r2SCAN meta-GGA predicts that a (110)-oriented surface of tetragonal Sn₃AsTe₂ (space group I4/mmm, tetragonal) (6.1 Å thick) (remark: doubtful) has a DOS within ~0.2 eV of E_F of 0.454 states/eV per atom.
r2SCAN meta-GGA gives a neutral Rh-site vacancy (V_Rh) in tetragonal Au₂RhSc₃ (space group P4/mmm, tetragonal) (supercell size: 24 atoms) a mean outward NN displacement Δr around the defect of -0.002 Å and a maximum change in position of a host atom of 0.050 Å.
HSE06 hybrid DFT gives Sb substituting for W in WAlO4 (space group C2/m) (1 in 6) (remark: doubtful: it includes the strain energy of another functional's geometry) a substitution energy of 3.11 eV.
GAM gives a (101)-oriented surface of tetragonal Hf₃Si₂ (space group P4/mbm, tetragonal) (4.8 Å thick) (remark: doubtful: it includes the strain energy of another functional's geometry) a specific surface energy of 2.97 J/m^2.
MS-PBEl gives a (100)-oriented surface of tetragonal TiRb₂Cl₄Br₂ (space group I4/mmm, tetragonal) (14.3 Å thick) an IP of 6.84 eV.
HSE06 hybrid DFT gives Sn substituting for Al in Ti3AlC (space group R-3m) (1 in 7) a substitution energy of 0.09 eV.
optB86b-vdW predicts that a neutral Se vacancy (site 5 of 7) in Hf3ZrSe7Te (space group P3m1) (36-atom cell, from the pure elements) (remark: doubtful: it includes the strain energy of another functional's geometry) has a defect formation enthalpy ΔH_f of 3.69 eV.
DFT (PBEsol) gives a neutral Mg antisite on the Au site (Mg_Au) (site 3 of 3) in tetragonal Au₄MgSr₂Ge₃ (space group P4̄m2, tetragonal) (supercell size: 30 atoms) a DOS within ~0.4 eV of E_F of 0.407 states/eV per atom.
DFT-LDA predicts that a (110)-cut slab of AlCuCoIr (thickness ≈ 8 Å, Ga substituted for the outermost Al) has a workfunction of 4.98 eV.
DFT (PBEsol) gives orthorhombic SnCo₂Fe₂Cu₂Ge₃ (space group Pmm2, orthorhombic) a theoretical density of 8.803 g/cm³, a mean distance to the closest neighbouring atom of 2.412 Å, a lattice constant a of 3.791 Å, a cell length b of 5.034 Å, a c lattice constant of 6.854 Å and an average distance from Ge to its 6 nearest neighbors of 2.431 Å.
DFT (PBEsol) gives hexagonal Co₉Ir₂Ru (space group P6̄m2, hexagonal) a DOS within ~0.4 eV of E_F of 1.154 states/eV per atom, a spin polarization near the Fermi level of -14.77 %, a Hill-averaged shear modulus G_H of 131.1 GPa, a VRH Young's modulus of 335.6 GPa, an elastic stiffness constant C11 of 467.1 GPa and an elastic stiffness constant C12 of 192.8 GPa.
DFT (PBEsol) gives rhombohedral Fe₃Te₄ (space group R3̄, rhombohedral) a DOS within ~0.4 eV of E_F of 0.752 states/eV per atom, a spin polarization near the Fermi level of 22.62 % and a maximum local spin moment of 1.547 μB.
DFT (PBEsol) predicts that tetragonal IrY₂Si₂ (space group P4/mbm, tetragonal) has a volume per atom of 18.4 A^3/atom.
r2SCAN meta-GGA predicts that a Mg-for-Ag substitution (Mg_Ag) in orthorhombic CdAg₂SiS₄ (space group Pmn2₁, orthorhombic) (1 of 8 replaced) has a lattice constant a of 7.860 Å, a cell length b of 6.960 Å, a c lattice constant of 6.585 Å, a mean dopant-site bond length (CN = 4) of 2.482 Å and a relative change in mean atomic volume of 1.221 %.
DFT (PBEsol) predicts that monoclinic RhNb (space group P2₁/m, monoclinic) has a ΔE_f of -0.42 eV atom⁻¹.
HLE17 gives a (010)-oriented surface of orthorhombic SrSiO₃ (space group Pna2₁, orthorhombic) (11.3 Å thick) a conduction band minimum below the vacuum level of 1.76 eV.
r2SCAN+D3(BJ)-ATM gives a (101̄0)-oriented surface of hexagonal Zr₂Hf (space group P6/mmm, hexagonal) (17.1 Å thick) a DOS within ~0.2 eV of E_F of 0.884 states/eV per atom.
r2SCAN meta-GGA predicts that NbPt6Ni2 (space group C2/m) has a ΔE_f of -0.35 eV atom⁻¹.
DFT (PBEsol) gives orthorhombic CrVGe₂O₈ (space group Imm2, orthorhombic) a bulk elastic modulus of 241 GPa.
optB86b-vdW predicts that a neutral Co antisite on the Ta site (Co_Ta) in orthorhombic Al₄Co₂TaTi (space group Pmm2, orthorhombic) (supercell size: 32 atoms) has a DOS within ~0.4 eV of E_F of 0.595 states/eV per atom.
r2SCAN meta-GGA gives a neutral Te antisite on the Zn site (Te_Zn) (next to 4 Te) in orthorhombic Zn₂SeTe (space group Pmm2, orthorhombic) (supercell size: 24 atoms) a mean outward NN displacement Δr around the defect of 0.313 Å and a maximum change in position of a host atom of 0.598 Å.
HSE06 hybrid DFT gives a Mg-for-Pt substitution (Mg_Pt) in hexagonal Pt₂B (space group P6₃/mmc, hexagonal) (1 of 16 replaced) a substitution energy of -1.41 eV.
HSE06 hybrid DFT predicts that MgCu2SiS2Te2 (space group Fmm2) has a Hill-averaged shear modulus G_H of 25.35 GPa, a VRH Young's modulus of 66.22 GPa, a ν_VRH of 0.306, an aggregate compressional wave velocity V_P of 4.488 km/s, a transverse sound velocity v_t of the polycrystalline aggregate of 2.372 km/s and a Θ_D (elastic) of 277.7 K.
DFT (PBEsol) predicts that the (100) surface of Mn2Zr2CGe2 (space group I4/mmm) (5.7 Å film) has a DOS within ~0.2 eV of E_F of 0.760 states/eV per atom, a spin polarization near the Fermi level of -8.46 % and a maximum local spin moment of 2.163 μB.